MACE-MPA-0 (machine-learned potential) gives FeCoNi₂ (Pmma) a B_0 of 191 GPa.